loss of one H atom from adsorbed CH2N to the Ru(10-15) surface, leaving HCN* and H* by harmonic transition-state theory on r2SCAN+rVV10//rev-vdW-DF2 (remark: the same calculation in rev-vdW-DF2 missed its lab check on barriers) → base-10 logarithm of the forward reaction rate constant in s⁻¹ at 200 °C 11.3, base-10 logarithm of the forward reaction rate constant in s⁻¹ at 300 °C 11.6, base-10 logarithm of the forward reaction rate constant in s⁻¹ at 400 °C 11.8, log10 of the site-normalized backward rate constant in s⁻¹ at unit coverages, 300 °C 5.8
gas-phase ion-pair formation e⁻ + Si(NMe2)(OH) → Si(OH)⁺ + NMe2⁻ + e⁻ by B2GP-PLYP-D3(BJ)//ωB97X-D3(BJ) (remark: not checked against measurements) → thermochemical onset at 0 K 10.14 eV
bare Rh(111), reaction F* + BF2* → BF3 (ligand's removal by a reducing agent's fragment; following BF3 → BF2* + F*; the grafted B is bonded to two Rh of the surface), 0.99 nm² cell by RPBE//r2SCAN+rVV10 (remark: not checked against measurements; its electronic state is in doubt; r2SCAN+rVV10's magnetism here may be an artefact) → overall reaction energy, products separated -1.54 eV, energy of reaction to the adsorbed products (desorption not included) -1.30 eV, E_des (product) -0.25 eV
reaction Ni(iPr-dad)2* → Ni(CH3CH(CH3)NCHCHNC(CH3)CH3)(iPr-dad)* + H* on Ni/Si-terminated NiSi(111), iPr-dad: 1,4-diisopropyl-1,4-diazabutadiene by rev-vdW-DF2 (remark: this method missed its lab check) → energy barrier for the surface reaction from the adsorbed initial state 0.54 eV, Ea,app (from the gas-phase reactant) -1.32 eV
α-quartz SiO2(0001) with 9.7 F per nm², surface O atom (bonded to 2 Si; 2.4 Å below the surface's top heavy atom; one of 7 alike) by PBEsol ΔSCF on r2SCAN+rVV10 geometries (remark: its lab check passed, but had no case like this) → O 1s XPS binding energy on the vacuum scale with single-line experimental calibration 539.25 eV, O 1s core-level shift with respect to the substrate line 0.32 eV
gas-phase addition of H2 to MoO2F2 to form Mo(OH)2F2 by r2SCAN-D4//ωB97X-D3(BJ) (remark: not checked against measurements) → heat of reaction ΔH at 298 K 95.7 kJ mol⁻¹
hexagonal niobium diboride by r2SCAN + spin-orbit coupling (remark: not checked against measurements) → SF, summed over both spins 50.5 Å⁻², average Fermi velocity 9.21 ×10⁵ m/s, Fermi-level DOS per atom 0.332 states/(eV atom)
aqueous conversion of [LaF4(H2O)3]⁻ (distorted pentagonal bipyramidal, singlet) to [LaF4(H2O)2]⁻ (octahedral, singlet), equation balanced using liquid H2O by LC-ωPBE-D3(BJ)/SMD//B3LYP-D4 with no outer waters (remark: not checked against measurements) → ΔG⦵ at 25 °C -10.5 kJ mol⁻¹
180° domain wall parallel to (10-10) in MgTe (wurtzite, P6_3mc), IDB* model of the zigzag inversion domain boundary, ε11 = ε22 = -3% (3 = polar axis) by LDA on r2SCAN+rVV10 geometries (remark: not checked against measurements) → domain wall energy density 90.4 mJ/m², domain-wall motion barrier per unit wall area 208.2 mJ/m²
β-Si3N4(0001) with 6.0 NH2 and 6.0 NH per nm², band of the scissor of NH2 bonded to Si (one mode per cell) at the reacting site after the step N-H* + SiH3(NiPr2) → N-SiH3* + HNiPr2, 1.5 nm² cell by GGA-PBEsol (remark: not checked against measurements; the product may have lower forms; rough, from few k-points) → IR intensity per cell summed over both in-plane directions 7.5 km/mol
gaseous TiF4(NCMe), NCMe: acetonitrile by PBE0-D3(BJ) → distance from the central Ti to the ligand F atom 1.752 Å, distance from the central Ti to the ligand N atom 2.329 Å, IAO charge on the central Ti 1.75 e, q_Bader(Ti), central atom 2.50 e
clean Cu(100), reaction SiMe3(NMe2) → SiMe3* + NMe2* (dissociative adsorption), periodic surface cell, 1.01 nm² by r2SCAN+rVV10 → ZPE shift of the forward reaction barrier, from the adsorbed state -0.05 eV, ZPE correction to the transition state energy, referenced to the separated reactants -0.07 eV, ZPE shift of the initial-state adsorption energy (before reaction) -0.02 eV, ZPE(product) − ZPE(separated reactants) -0.05 eV
amorphous oxide with a metal composition of In:Ga:Zn = 1:3:2, O atom (bonded to 1 In, 2 Ga and 1 Zn; 2.75 Å from the defect) at an O vacancy holding two H (charge +2; as one H on metal and a hydroxyl; the missing O was bonded to 1 In, 1 Ga and 2 Zn; nearest metals Ga at 1.7 Å, Zn at 2.1 Å, Zn at 2.3 Å, In at 2.8 Å and Ga at 3.5 Å) by LAK on r2SCAN geometries (remark: such values missed their lab check; a learned potential made the glass) → NQCC C_Q for ¹⁷O 2.92 MHz
uncovered monoclinic HfO2 (-111), reaction Hf* + 2 Ga(CH3)3(g) → [2 Ga in Hf's place, with 2 CH3 adsorbed]* + Hf(CH3)4(g) at a top Hf atom (originally bonded to 6 O), 1.31 nm^2 surface supercell by rev-vdW-DF2//r2SCAN+rVV10 (remark: not checked against measurements) → reaction energy of the conversion 3.33 eV
the Σ19 (331)[1-10] symmetric tilt grain boundary in bcc W by GGA-PBEsol (remark: not checked against measurements) → interfacial work of separation 5.08 J/m²
amorphous InGaZnO4, Ga atom (neighbours O at 1.84, 1.87 and 1.89 Å; H at 1.60 Å; nearest metal Zn at 2.72 Å; 1.6 Å from the defect) at interstitial H (charge -1; as H on metal; nearest metals Ga at 1.6 Å, Zn at 1.8 Å, Zn at 2.9 Å, Ga at 3.1 Å and Zn at 3.5 Å) by HSE06 ΔSCF on r2SCAN geometries (remark: not checked against measurements; a learned potential made the glass; usually not the lowest form at this charge; includes a lasting rearrangement of the glass; without the cell's charged background, about 0.2 eV higher per unit of positive charge) → Ga 2p BE shift vs. mean Ga BE of the defect-free film 0.11 eV
splitting of the silicon–nitrogen bond of Si(OH)2-NH in the Si(OH)2NH(SiH2NH)2 ring, a molecular model of silicon nitride, through H3O⁺-mediated acid hydrolysis in water, 1 M etchant, 3 more waters treated explicitly, associative channel by ωB97M-V/SMD//B3LYP-D4 (remark: this method missed its lab check) → Eel(reactant complex) − Eel(separated reactants) -59.7 kJ mol⁻¹, ΔE‡_el (separated reactants → TS1, Si-O bond formation) -45.8 kJ mol⁻¹, ΔE_elec of the first intermediate (adduct) vs. separated reactants -61.8 kJ mol⁻¹, ΔE(TS2, 2 H transfers) relative to separated reactants -41.2 kJ mol⁻¹, electronic energy of the second reaction intermediate (adduct) measured from the reactants at infinite separation -43.3 kJ mol⁻¹, electronic energy of the third transition state (Si–N bond breaking) with respect to the separated reactants -42.8 kJ mol⁻¹
Li3Ga2 [R-3m], r2SCAN structure by r2SCAN + spin-orbit coupling → average Fermi velocity 10.3 ×10⁵ m/s
gas-phase reaction SbCl2(OiPr) → SbCl2 + OiPr by a collision-limit estimate on ωB97M-V//PBE0-D3(BJ) (remark: not checked against measurements) → upper bound on log10(k∞/s⁻¹) at 200 °C -14.4, upper bound on log10(k∞/s⁻¹) at 300 °C -8.5, upper bound on log10(k∞/s⁻¹) at 400 °C -4.3
wurtzite BeO [P63mc], C on Be's site, charge -4, C relaxed off the site, like an interstitial beside a vacancy, no free-carrier scattering, 1e20 defects/cm³ by r2SCAN + T-matrix and Boltzmann transport (remark: this method missed its lab check on dopants that give free carriers; the defect's scattering is probably a little low) → lattice thermal conductivity perpendicular to the c axis at 300 K 91.4 W m⁻¹ K⁻¹, κL ∥ c at 300 K 94.8 W m⁻¹ K⁻¹
[Cu(C2O4)2]³⁻ trianion in the aqueous phase, distorted T-shaped, singlet, ligand bound by 3 carboxyl O; ligand, in any protonation state: oxalate by ωB97M-V/SMD//B3LYP-D4 with no outer waters → orbital energy of the HOMO -8.004 eV, LUMO energy (may be a diffuse state) 0.982 eV, solvation free energy (continuum model) -1514.3 kJ mol⁻¹, electric dipole moment μ (centre-of-mass origin) 6.23 D
amorphous-phase Ga2O3, Ga atom (neighbours O at 1.90, 1.93, 1.99, 2.04, 2.07 and 2.20 Å; nearest metal Ga at 2.80 Å), quenched sample no. 4, free of defects by r²SCAN (remark: not checked against measurements; a learned potential made the glass) → initial-state gallium 1s core-electron binding energy minus its mean value in the film without defects -0.09 eV
bare α-Al2O3 (0001) substrate, surface Al atom (bonded to 3 O, and to Cl of the adsorbate; 0.7 Å above the adsorbate-free surface's top heavy atom; one of 2 alike) beside reacted BCl3 (split into BCl2 (on Al and O) and Cl (on Al)), coverage 0.73 × 10¹⁴ cm⁻² by r2SCAN ΔSCF on r2SCAN+rVV10 geometries (remark: its lab check passed, but had no case like this; other products may be lower) → Al 2p3/2 core-level shift with respect to the substrate line -0.03 eV, Al 2p3/2 initial-state shift vs. the substrate line -0.36 eV, Al 2p3/2 XPS shift due to final-state effects, measured from the substrate's own peak 0.33 eV
an isolated pair of neutral Li and Ni atoms, lowest electronic state found by scalar-relativistic r2SCAN → HOMO energy at 0.7 Å -3.52 eV, HOMO energy at 0.8 Å -3.59 eV, HOMO energy at 0.9 Å -3.74 eV, HOMO energy at 1 Å -3.94 eV, HOMO energy at 1.1 Å -4.15 eV, HOMO energy at 1.2 Å -4.22 eV
epsilon-Cu3Sn [Pmmn], with the a axis shorter than b by r2SCAN + spin-orbit coupling (remark: not checked against measurements) → ballistic conductance per unit area across the (111) plane 0.773 ×10¹⁵ S/m², orientation-averaged ballistic conductance per unit area 0.766 ×10¹⁵ S/m²
Cl-for-Al substitution at the Σ5 (310)[001] symmetric tilt grain boundary in RhAl of CsCl type, A = 0.84 nm² per solute by r²SCAN (remark: not checked against measurements; the solute relaxes over 1 Å off that site) → segregation energy at the most stable site, relative to a substitutional site in bulk RhAl (negative = favorable segregation) -2.34 eV
gas-phase protolysis Ru(CH3)Cp(CO)2 + HCl → RuCpCl(CO)2 + CH4 by ωB97X-D3(BJ) → relative entropy ΔS of the singlet TS in step 1 of 2 at 298 K and 1 bar (separated reactants as zero) -137.2 J/(mol K), ΔE_ZPE (separated reactants → transition state of singlet step 1 of 2) -1.4 kJ mol⁻¹
Ru2MgSc3 [P4/mmm], r2SCAN-relaxed structure by PBEsol + Boltzmann transport with a constant mean free path (remark: not checked against measurements) → transverse orbital magnetoresistance Δρ/ρ at Bλ = 100 T nm (averaged over three axes) 2.1 %, transverse orbital magnetoresistance Δρ/ρ at Bλ = 1000 T nm (averaged over three axes) 35 %, longitudinal orbital MR (three-axis average, field × mean free path = 100 T nm) 0.46 %, longitudinal orbital MR (three-axis average, field × mean free path = 1000 T nm) 6.5 %
InCuY [P-62m], r2SCAN-relaxed structure by LAK + Boltzmann transport with a constant relaxation time (remark: the same calculation in r2SCAN missed its lab check on Hall coefficients for a constant mean free path; so anisotropic that a polycrystal's value can lie far from the mean) → 295 K ordinary Hall coeff. (low field, B along a, − for electrons, + for holes) 2.48 ×10⁻¹⁰ m³/C, ordinary Hall coefficient R0 in the low-field limit (T = 295 K, H ∥ c, negative for electrons) 22.8 ×10⁻¹⁰ m³/C, ordinary RH at 295 K (low-field limit, directional average, negative if electron-like) 9.24 ×10⁻¹⁰ m³/C
free pair of neutral phosphorus and yttrium atoms, for the lowest-energy unrestricted determinant found by scalar-relativistic r2SCAN → excess of α over β electrons at an interatomic distance of 0.5 Å 2, excess of α over β electrons at an interatomic distance of 0.6 Å 2, excess of α over β electrons at an interatomic distance of 0.7 Å 2, excess of α over β electrons at an interatomic distance of 0.8 Å 2, excess of α over β electrons at an interatomic distance of 0.9 Å 2, excess of α over β electrons at an interatomic distance of 1 Å 2
the gas-phase reaction NbOI3 → NbOI2 + I by a collision-limit estimate on ωB97M-V//PBE0-D3(BJ) (remark: not checked against measurements; unsure, as CCSD(T) disagrees) → upper bound on log10(k∞/s⁻¹) at 200 °C -12.0, upper bound on log10(k∞/s⁻¹) at 300 °C -6.9, upper bound on log10(k∞/s⁻¹) at 400 °C -3.3
loss of one Cl atom from adsorbed CH3Cl to the Mo(110) surface, leaving CH3* and Cl* by harmonic transition-state theory on rev-vdW-DF2 (remark: this method missed its lab check on barriers) → base-10 logarithm of the forward reaction rate constant in s⁻¹ at 200 °C 11.1, base-10 logarithm of the forward reaction rate constant in s⁻¹ at 300 °C 11.5, base-10 logarithm of the forward reaction rate constant in s⁻¹ at 400 °C 11.8, log10 of the site-normalized backward rate constant in s⁻¹ at unit coverages, 300 °C -10.1, log10 of the reactive sticking coefficient at 300 °C 0.0